| crystal | case | method | remark | result |
|---|---|---|---|---|
| α-cristobalite SiO2(101) with 4.9 Q³ silanols/nm² | C atom (in C5H14OSbSeSi; bonded to 3 H and Si; one of 3 alike) of the adsorbed product of the step O-Sb(OEt)2* + Se(SiMe3)2 → O-Sb(OEt)(Se(SiMe3))* + SiMe3(OEt) (earlier: Sb(OEt)3 binds at O-H and loses OEt as EtOH), coverage 0.61 per nm² | HSE06 ΔSCF on r²SCAN+rVV10 geometries | not checked against measurements; the product may have lower forms; less sure, as electrons probably drifted into a level that the hole pulls down | core-level C 1s binding-energy shift (relative to C bonded to 3 H and Si in gaseous Se(SiMe3)2) 0.04 eV |
| hydroxylated monoclinic ZrO2(001), with 7.5 bridging OH per nm² | C atom (in C4H10Al; bonded to 3 H and C; one of 2 alike) of the adsorbed product of the step O-H* + AlEt3 → O-AlEt2* + C2H6, coverage 0.93 per nm² | PBEsol ΔSCF on r²SCAN+rVV10 geometries | not checked against measurements; the product may have lower forms | core-level C 1s binding-energy shift (relative to C bonded to 3 H and C in gaseous AlEt3) -1.20 eV |
| β-Si3N4(0001) slab terminated by 6.0 NH2 and 6.0 NH per square nanometer of surface | C atom (in C9H24HfN3; bonded to 3 H and N; C-N 1.46 Å; one of 2 alike) of the adsorbed product of the step N-H* + Hf(NEtMe)4 → N-Hf(NEtMe)3* + HNEtMe, coverage 0.67 per nm² | PBEsol ΔSCF on r²SCAN+rVV10 geometries | not checked against measurements; the product may have lower forms | core-level C 1s binding-energy shift (relative to C bonded to 3 H and N in gaseous Hf(NEtMe)4, a mean over 4 such atoms) -1.62 eV |
| pristine (001) facet of m-HfO2 | C atom (in C3H7O; bonded to H, O and 2 C) of reacted iPrOH (split into C3H7O (on Hf) and H (on O)), coverage 0.95 per nm² | PBEsol ΔSCF on r²SCAN+rVV10 geometries | not checked against measurements; the surface is metastable, as it has a lower form; other products may be lower | core-level C 1s binding-energy shift (relative to C bonded to H, O and 2 C in gaseous iPrOH) -0.48 eV |
| clean (110) surface of molybdenum | C atom (bonded to 3 H and C) of intact adsorbed Pt(MeCp)Me3, coverage 0.89 per nm² | r²SCAN ΔSCF on r²SCAN+rVV10 geometries | not checked against measurements; partly dissociated, with a bond stretched by over 18% | core-level C 1s binding-energy shift (relative to C bonded to 3 H and C in gaseous Pt(MeCp)Me3, after adding the adsorbate-free surface's work function) -1.13 eV; initial-state part of the C 1s shift (relative to C bonded to 3 H and C in gaseous Pt(MeCp)Me3, after adding the adsorbate-free surface's work function) 1.27 eV; final-state (screening) part of the C 1s shift (relative to C bonded to 3 H and C in gaseous Pt(MeCp)Me3, after adding the adsorbate-free surface's work function) -2.40 eV |
| alpha-Al2O3 | yttrium-on-aluminum substitution neighboring a carbon-on-aluminum substitution, charge -1, atom: C with 3 O at 1.47 to 1.52 Å and 1 Al at 2.07 Å, part of the defect | PBEsol ΔSCF on r²SCAN geometries | such values missed their lab check; less sure, as charge may have moved towards the hole | core-level C 1s binding-energy shift (relative to C on Al's site at charge +1) -4.18 eV |
| bare W(110) | C atom (bonded to 3 H and C; one of 3 alike) of intact adsorbed (2,4-dimethylpentadienyl)(ethylcyclopentadienyl)ruthenium, coverage 0.88 per nm² | PBEsol ΔSCF on r²SCAN+rVV10 geometries | not checked against measurements; partly dissociated, with a bond stretched by over 18% | core-level C 1s binding-energy shift (relative to C bonded to 3 H and C in gaseous Ru(EtCp)(dmpd), C-C 1.50 Å, after adding the adsorbate-free surface's work function) -0.37 eV |
| clean (100) surface of germanium with p(2×2) ordering of buckled dimers | C atom (in C5H5; bonded to H and 2 C; C-C 1.36 to 1.45 Å; one of 2 alike) of the adsorbed product of the step MgCp2 → Mg(C5H5)* + C5H5*, coverage 0.78 per nm² | PBEsol ΔSCF on r²SCAN+rVV10 geometries | not checked against measurements; the product may have lower forms | core-level C 1s binding-energy shift (relative to C bonded to H, 2 C and Mg in gaseous MgCp2) -1.22 eV |